Computed values

ZnMoO4 (zinc molybdate) in P2/c by ensemble Monte Carlo (on r2SCAN's valleys corrected by HSE06) => electron v_d (300 kV/cm) 0.75 10⁷ cm/s
CaMg2N2 in P-3m1 by ensemble Monte Carlo (on r2SCAN's valleys corrected by HSE06) => electron v_d (300 kV/cm) 1.54 10⁷ cm/s
N3TaZn2 in Cmc2_1 by ensemble Monte Carlo (on r2SCAN's valleys corrected by HSE06) => electron v_d (300 kV/cm) 1.18 10⁷ cm/s
Au2CaO4 in I4_1/a, bands: hse06, direction: fastest, kelvin: 300, field: 300, length: 50, mass: 1.0 by ensemble Monte Carlo (on r2SCAN's valleys corrected by HSE06, with an input set by hand) (remark: with an input chosen by hand) => electron v_d (300 kV/cm) 0.44 10⁷ cm/s, average energy per electron in an electric field of 300 kV/cm 0.058 eV, electron ⟨v⟩ over the first 50 nm travelled at F = 300 kV/cm 0.431 10⁷ cm/s, MC-simulated electron mobility μ_n along the applied field 21 cm² V⁻¹ s⁻¹